Pb2SeI2 (space group P-3m1) | r2SCAN, of the electrons alone, at long wavelengths | birefringence 0.466 | refractive index 2.811
MgSn(BO3)2 (space group R-3) | r2SCAN, of the electrons alone, at long wavelengths | birefringence 0.122 | refractive index 1.782
NaYS2 (space group R-3m) | r2SCAN, of the electrons alone, at long wavelengths | birefringence 0.253 | refractive index 2.186
Tl2ThSnTe4 (thallium thorium tin telluride) (space group C2/m) | r2SCAN, of the electrons alone, at long wavelengths | birefringence 0.175 | refractive index 3.468
Na2NbWO5N (space group Pc) | r2SCAN, of the electrons alone, at long wavelengths | birefringence 0.053 | refractive index 2.353
CaCN2 (space group R-3m) | r2SCAN, of the electrons alone, at long wavelengths | birefringence 0.468 | refractive index 1.796
ZrCl4 (zirconium chloride) (space group P2/c) | r2SCAN, of the electrons alone, at long wavelengths | birefringence 0.115 | refractive index 1.808
AlPO4 (space group Cc) | r2SCAN, of the electrons alone, at long wavelengths | birefringence 0.003 | refractive index 1.454; vs experiment: AlPO4 (berlinite, P3121): refractive index = 1.524 (mean of ordinary and extraordinary indices, wavelength not clearly stated)
IrSi3P3 (space group Cm) | r2SCAN, of the electrons alone, at long wavelengths | birefringence 0.207 | refractive index 3.652
Mg7H10F4 (space group C2/m) | HSE06, of the electrons alone, at long wavelengths | birefringence 0.190 | refractive index 1.471
MgBe2Cl6 (magnesium beryllium chloride) (space group C2/m) | r2SCAN, of the electrons alone, at long wavelengths | birefringence 0.039 | refractive index 1.706
Na2LiAlF6 (sodium lithium aluminum fluoride) (space group R3) | r2SCAN, of the electrons alone, at long wavelengths | birefringence 0.003 | refractive index 1.358
KBeP (potassium beryllium phosphide) (space group P63/mmc) | HSE06, of the electrons alone, at long wavelengths | birefringence 0.504 | refractive index 2.357
DySI (space group Pmmn) | r2SCAN, of the electrons alone, at long wavelengths | birefringence 0.234 | refractive index 2.117
La2AsO4(N3) (space group C2/m) | r2SCAN, of the electrons alone, at long wavelengths | birefringence 0.175 | refractive index 1.880
LiCaAs (lithium calcium arsenide) (space group P63/mmc) | r2SCAN, of the electrons alone, at long wavelengths | birefringence 0.294 | refractive index 2.843
NbS2ICl (space group C2/m) | r2SCAN, of the electrons alone | birefringence 0.451 | refractive index 2.461
LiMgSb (lithium magnesium antimonide) (space group Pnma) | r2SCAN, of the electrons alone, at long wavelengths | birefringence 0.047 | refractive index 3.060
SnIBr (space group P21/c) | r2SCAN, of the electrons alone, at long wavelengths | birefringence 0.180 | refractive index 2.414
AgYOS (space group P4/nmm) | r2SCAN, of the electrons alone | birefringence 0.079 | refractive index 2.506
CdCN2 (space group R-3m) | HSE06, of the electrons alone, at long wavelengths | birefringence 0.622 | refractive index 1.992
SrIBr (space group Pnma) | r2SCAN, of the electrons alone, at long wavelengths | birefringence 0.002 | refractive index 1.981
tetragonal CsPb2Br5 | r2SCAN, of the electrons alone, at long wavelengths | birefringence 0.274 | refractive index 2.107
Mo2O6·H2O (space group P-1) | r2SCAN, of the electrons alone, at long wavelengths | birefringence 0.459 | refractive index 2.216
scheelite-type SrZnF4 | HSE06, of the electrons alone, at long wavelengths | birefringence 0.006 | refractive index 1.457; vs experiment: refractive index = 1.455 (at 589 nm, mean index of uniaxial crystal)
NaZnP (sodium zinc phosphide) (space group P63/mmc) | r2SCAN, of the electrons alone, at long wavelengths | birefringence 0.601 | refractive index 2.818
cubic perovskite RbMgF3 (space group Pm-3m) | HSE06, of the electrons alone, at long wavelengths | birefringence 0.000 | refractive index 1.450
NaB2F7 (space group C2/c) | r2SCAN, of the electrons alone, at long wavelengths | birefringence 0.018 | refractive index 1.284
willemite (Zn2SiO4) | r2SCAN, of the electrons alone, at long wavelengths | birefringence 0.031 | refractive index 1.725; vs experiment: size of the birefringence = 0.03 (willemite, at 589 nm), refractive index = 1.691 (willemite, at 589 nm)
Y2AsO4(N3) (space group C2) | r2SCAN, of the electrons alone, at long wavelengths | birefringence 0.205 | refractive index 1.891
scheelite-type PbWO4 | HSE06, of the electrons alone, at long wavelengths | birefringence 0.051 | refractive index 2.060; vs experiment: size of the birefringence = 0.08 (stolzite, at 589 nm), refractive index = 2.2 (stolzite, at 589 nm, natural mineral)
CsCuO2 (cesium copper oxide) (space group Cmcm) | HSE06, of the electrons alone, at long wavelengths | birefringence 0.713 | refractive index 1.850